Simulation summary

Task: estimate the ensemble Monte Carlo (on r²SCAN's valleys corrected by HSE06) result for β-Ga2O3.
Answer: fall of the electrons' velocity between the field of its maximum and twice that field 33 %, maximum drift velocity of electrons 2.65 10⁷ cm/s, field at which electrons reach 90% of their maximum velocity 330 kV/cm, electron mobility along the field by Monte Carlo 270 cm²/(V s), field at the electrons' peak velocity 430 kV/cm and mean energy of electrons at 20 kV/cm 0.042 eV

Q: What does ensemble Monte Carlo (on r²SCAN's valleys corrected by HSE06) give for barium zinc arsenide (Ba2ZnAs2) in Ibam, orthorhombic?
A: The fall of the electrons' velocity between the field of its maximum and twice that field is 23 %, the maximum drift velocity of electrons is 0.46 10⁷ cm/s, the field at which electrons reach 90% of their maximum velocity is 100 kV/cm, the electron mobility along the field by Monte Carlo is 48 cm²/(V s), the field at the electrons' peak velocity is 150 kV/cm and the mean energy of electrons at 100 kV/cm is 0.106 eV.